With r²SCAN, we obtain for Ir5PtAl6 (space group Cmmm) a width of hyperbolic range of 0.00 eV and a mean interband ε2 from 800 to 2500 nm of 21.
With r²SCAN, we obtain for Ba2Pd3ZnSn4 (space group P-4m2) a width of hyperbolic range of 0.00 eV and a mean interband ε2 from 800 to 2500 nm of 30.
Calculations on CuNi2Te3 (space group P21/m) with r²SCAN+rVV10 yield a width of hyperbolic range of 0.00 eV and a mean interband ε2 from 800 to 2500 nm of 35.
Calculations on PtAu2Sn4 (space group C2/m) with r²SCAN yield a width of hyperbolic range of 0.00 eV and a mean interband ε2 from 800 to 2500 nm of 38.
With r²SCAN, we obtain for LaSc3Ni8 (space group P3m1) a width of hyperbolic range of 0.00 eV and a mean interband ε2 from 800 to 2500 nm of 52.
Calculations on Ni3GeS (space group Pmc21) with r²SCAN yield a width of hyperbolic range of 0.00 eV and a mean interband ε2 from 800 to 2500 nm of 37.
Calculations on Sr3Pd2Zn9 (space group Immm) with r²SCAN yield a width of hyperbolic range of 0.00 eV and a mean interband ε2 from 800 to 2500 nm of 43.
Calculations on MgAg4 (space group C2/m) with r²SCAN yield a width of hyperbolic range of 0.00 eV and a mean interband ε2 from 800 to 2500 nm of 17.
With r²SCAN, we obtain for Ba2Pd4Zn3In (space group P-4m2) a width of hyperbolic range of 0.00 eV and a mean interband ε2 from 800 to 2500 nm of 39.
With r²SCAN+rVV10, we obtain for GeSiSe3 (space group P-31m) a width of hyperbolic range of 0.08 eV and a mean interband ε2 from 800 to 2500 nm of 4.9.
Calculations on Mg5Ga (space group P-6m2) with r²SCAN yield a width of hyperbolic range of 0.00 eV and a mean interband ε2 from 800 to 2500 nm of 81.
With r²SCAN, we obtain for LaRh2In5 (space group Immm) a width of hyperbolic range of 0.00 eV and a mean interband ε2 from 800 to 2500 nm of 36.
Calculations on Sc2Pt2Zn3 (space group C2/m) with r²SCAN yield a width of hyperbolic range of 0.00 eV and a mean interband ε2 from 800 to 2500 nm of 42.
Calculations on Y2Ni4Al3 (space group Cmce) with r²SCAN yield a width of hyperbolic range of 0.00 eV and a mean interband ε2 from 800 to 2500 nm of 40.
With r²SCAN, we obtain for TaV2Rh (space group Ama2) a width of hyperbolic range of 0.00 eV and a mean interband ε2 from 800 to 2500 nm of 66.
With r²SCAN, we obtain for BaAuSn4 (space group Cmcm) a width of hyperbolic range of 0.00 eV and a mean interband ε2 from 800 to 2500 nm of 41.